Task: estimate the r2SCAN+rVV10 result for triclinic Sb$_2$F$_{13}$(001) in P$\bar{1}$ (F termination above F) (remark: The work function lies outside the usual range, so it may be wrong).
Answer: surface energy σ 0.13 J m⁻²

Task: estimate the r2SCAN meta-GGA result for cubic RbSm$_3$F$_{10}$(110) in Fm$\bar{3}$m (F (out of 5 F) termination above 2 F, 2 Sm, 4 F (out of 5 F) and Rb$_2$Sm$_2$F$_6$).
Answer: surface energy σ 0.65 J m⁻²

Task: estimate the r2SCAN meta-GGA result for the (101) surface of Zr2TiN in Immm (ending in Zr over TiN).
Answer: surface energy σ 2.33 J m⁻²

Q: What does r2SCAN meta-GGA give for the (101) surface of Co2C in Pnnm (ending in Co over C)?
A: The surface energy σ is 1.90 J m⁻².

Q: What does r2SCAN meta-GGA give for the (110) surface of Cd4OS3 in Pmn21 (ending in CdO over Cd)?
A: The surface energy σ is 0.52 J m⁻².

Task: estimate the r2SCAN+U result for the (10-10) surface of 2H-AgCoO2 in P63/mmc (ending in AgO2 over 2 Co).
Answer: surface energy σ 1.33 J m⁻²

Q: What does r2SCAN meta-GGA give for fcc Ca(110) in Fm$\bar{3}$m (a half layer of Ca termination above Ca)?
A: The surface energy σ is 0.60 J m⁻².

Task: estimate the r2SCAN+rVV10 result for monoclinic Sc$_3$Bi$_2$Te(10$\bar{1}$) in C2/m (Sc$_3$Bi$_2$Te termination above Sc$_3$Bi$_2$Te).
Answer: surface energy σ 0.59 J m⁻²

Task: estimate the r2SCAN meta-GGA result for orthorhombic Ba$_2$ReO$_5$(100) in Pnma (BaO$_2$ (out of BaReO$_2$) termination above O, Re (out of BaReO$_2$) and BaO).
Answer: surface energy σ 0.63 J m⁻²

Q: What does r2SCAN meta-GGA give for double perovskite Sr$_2$MgWO$_6$(001) in I4/m (a half layer of Sr$_2$O$_2$ termination above MgWO$_4$)?
A: The surface energy σ is 1.45 J m⁻².

Task: estimate the r2SCAN meta-GGA result for the (100) surface of Nb2C in Pnma (ending in Nb over C).
Answer: surface energy σ 3.30 J m⁻²

Task: estimate the r2SCAN meta-GGA result for the (101) surface of Pt5SnP in P4/mmm (ending in half a plane of Pt over Pt and Pt).
Answer: surface energy σ 1.23 J m⁻²

Task: estimate the r2SCAN+rVV10 result for orthorhombic Ba$_2$FeSbS$_5$(100) in Pnma (S termination above Sb).
Answer: surface energy σ 0.50 J m⁻²

Task: estimate the r2SCAN+U result for FeGaF6(11-20) surface in R-3, rhombohedral (terminated by 2 F over F).
Answer: surface energy σ 0.80 J m⁻²

Task: estimate the r2SCAN+U result for a (10-10)-oriented surface of hexagonal perovskite barium nickel trioxide (Ba-terminated, with O beneath).
Answer: surface energy σ 0.69 J m⁻²

Q: What does r2SCAN meta-GGA give for triclinic CuWO$_4$(100) in P$\bar{1}$ (a half layer of Cu termination above 2 O, 2 O, W, W, 2 O, 2 O and 2 Cu)?
A: The surface energy σ is 0.75 J m⁻².

Task: estimate the r2SCAN meta-GGA result for monoclinic CaP$_4$O$_{11}$(10$\bar{1}$) in P2$_1$/c (a half layer of O termination above a half layer of O and PO).
Answer: surface energy σ 0.63 J m⁻²

Q: What does r2SCAN meta-GGA give for the (10-10) surface of Zr5Sn3N in P63/mcm (ending in Sn over Zr)?
A: The surface energy σ is 1.47 J m⁻².

Q: What does r2SCAN meta-GGA give for orthorhombic MnTaV$_2$O$_8$(010) in Cmmm (2 O termination above MnTaV$_2$O$_4$)?
A: The surface energy σ is 0.61 J m⁻².

Q: What does r2SCAN meta-GGA give for tetragonal AgGaS$_2$(110) (S termination above AgGa)?
A: The surface energy σ is 0.46 J m⁻².

Q: What does r2SCAN meta-GGA give for trigonal BaAl$_2$Si$_2$O$_8$(10$\bar{1}$1) in P$\bar{3}$ (AlO termination above O)?
A: The surface energy σ is 0.93 J m⁻².

Task: estimate the r2SCAN+rVV10 result for orthorhombic K$_3$AsS$_4$(001) in Pnma (a half layer of S termination above 2 K, KS, 2 S, As, As, 2 S, KS, 2 K and 2 S).
Answer: surface energy σ 0.32 J m⁻²

Task: estimate the r2SCAN meta-GGA result for pyrite-type SiN$_2$(100) (N termination above Si).
Answer: surface energy σ 2.50 J m⁻²

Q: What does r2SCAN meta-GGA give for double perovskite Sr$_2$MgReO$_6$(001) (a half layer of Sr$_2$O$_2$ termination above MgReO$_4$)?
A: The surface energy σ is 1.42 J m⁻².

Q: What does r2SCAN+rVV10 give for monoclinic AgAuCl$_4$(112) in C2/c (Cl termination above Cl)?
A: The surface energy σ is 0.26 J m⁻².

Task: estimate the r2SCAN meta-GGA result for orthorhombic CaNiPt(101) in Imma (a half layer of Ni termination above Ca).
Answer: surface energy σ 1.37 J m⁻²

Task: estimate the r2SCAN meta-GGA result for orthorhombic Fe$_5$Ga(001) in Cmmm (a half layer of Fe termination above Fe$_2$Ga).
Answer: surface energy σ 2.34 J m⁻²

Q: What does r2SCAN meta-GGA give for hexagonal SnNbS$_2$(10$\bar{1}$1) in P6$_3$/mmc (a half layer of Sn termination above S)?
A: The surface energy σ is 1.05 J m⁻².

Q: What does r2SCAN meta-GGA give for orthorhombic K$_2$SrIn$_7$(100) in Cmcm (K$_2$SrIn$_7$ termination above K$_2$SrIn$_7$)?
A: The surface energy σ is 0.54 J m⁻².

Q: What does r2SCAN+rVV10 give for orthorhombic Hg$_3$CdSe$_4$(010) in Pmn2$_1$ (Hg$_2$Se$_2$ termination above HgCdSe$_2$)?
A: The surface energy σ is 0.27 J m⁻².

Q: What does r2SCAN meta-GGA give for tetragonal Ba$_5$Sr$_4$In$_4$(001) in I4/m (Ba$_5$Sr$_4$In$_4$ termination above Ba$_5$Sr$_4$In$_4$)?
A: The surface energy σ is 0.44 J m⁻².

Q: What does r2SCAN+U give for orthorhombic ZnVO$_3$(101) in Cmcm (ZnVO$_3$ termination above ZnVO$_3$)?
A: The surface energy σ is 0.84 J m⁻².